{"compound": "In₃ZnCo₄", "space_group": "No. 123", "method": "HSE06", "incompressibility [GPa]": 157}
{"compound": "CuPd₃Mg₄", "space_group": "No. 65", "method": "HSE06", "electronic density of states near the Fermi level (within about 0.4 eV) [states/eV per atom]": 0.296}
{"compound": "Al₆AgNi₃Pt₂", "space_group": "No. 38", "method": "LDA", "electronic density of states near the Fermi level (within about 0.4 eV) [states/eV per atom]": 0.333}
{"compound": "Sc₂AgCuS₃Te", "space_group": "No. 8", "method": "MACE-MPA-0+D3(BJ) (machine-learned potential)", "arithmetic mean of the Voigt and Reuss shear moduli [GPa]": 8.28, "aggregate Young's modulus Y (VRH) [GPa]": 23.44, "Poisson's ratio (Hill)": 0.416, "longitudinal wave speed cL in a polycrystal [km/s]": 3.672, "vt (polycrystal) [km/s]": 1.393, "θD from the mean sound velocity [K]": 164.0}